Within DFT (PBE), Tl₄CsI₅ in #63 is found to have a cell volume per atom of 46.2 Å3/atom.
Within DFT (PBEsol), AuKCs₂Se₂ in #72 is found to have a cell volume per atom of 35.5 Å3/atom.
Within r²SCAN+rVV10, CsBi2CdO6 in P2 (no spin) is found to have a density of 6.09 g/cc and a cohesive energy of 3.63 eV per atom.
Within DFT (r2SCAN), RuNiMgGe in #216 is found to have a cell volume per atom of 13.1 Å3/atom.
Within DFT (PBE), Nb₂MgB₅ in #63 is found to have a bulk modulus of 231 GPa.
Ba2IrTaS6 in P-3m1 (element: Ba) was studied in PBEsol, harmonic, where its PBEsol frequency of the lowest zone-center optical mode (imaginary given as negative) equals 43 cm⁻¹, its highest zone-centre vibrational frequency in PBEsol neglecting LO–TO splitting equals 392 cm⁻¹, its lowest cell-doubling zone-boundary phonon frequency from PBEsol (imaginary frequencies given as negative) equals -42 cm⁻¹, its PBEsol frequency of the most unstable phonon mode (negative, or 0 if no mode is unstable) equals -42 cm⁻¹ and its maximum lattice vibrational frequency at the PBEsol level equals 392 cm⁻¹.
Within DFT (r2SCAN), V₄Li₃As₄ in #99 is found to have a calculated bandgap of 0.00 eV.
SnO₃H₂ in #1 was studied in r²SCAN+rVV10, where its cell volume per atom equals 10.4 Å3/atom.